Calculated properties

| Crystal | Symmetry | Method | Calculated band gap E$_{g}$ [eV] |
|---|---|---|---|
| K3NaCe3S8 | R-3m | HSE06 hybrid DFT | 1.95 |
| NbY$_{4}$N$_{5}$ | I4 | HSE06 hybrid DFT | 0.00 |